Computed values

AgHS (space group Aem2, #39)
functional: PET-OMAD-S+D3(BJ) (machine-learned potential)
remark: doubtful: it relaxed to a cell whose proportions differ from the given one's by over 8%
atomic volume: 16.1 A^3/atom

Sc2InB2N5 (space group P-1, #2)
functional: r2SCAN
atomic volume: 10.8 A^3/atom

La3Au2Sn4 (space group C2/m, #12)
functional: r2SCAN
atomic volume: 28.2 A^3/atom

SrY2S3 (space group P-3m1, #164), starting from P-3m1 structure 1
functional: PET-OMat-S (machine-learned potential)
atomic volume: 23.0 A^3/atom

MgTi2O4 (space group Cmcm, #63), (001) in-plane biaxial strain of +1.5%
functional: GFN1-xTB (tight binding)
atomic volume: 9.0 A^3/atom

BeCdHgSe3 (space group Cm, #8)
functional: r2SCAN
atomic volume: 24.6 A^3/atom

C22H15Br2O6P (space group P1)
functional: SevenNet-0+D3(BJ) (machine-learned potential)
atomic volume: 11.3 A^3/atom

In4Al2N3Sb3 (space group P3m1), at 1.5 GPa
functional: rev-vdW-DF2
atomic volume: 20.3 A^3/atom